AlIn2P3 (space group Cmc2_1) by PET-OMat-S (machine-learned potential) -> formation energy from the elements -0.3 eV/atom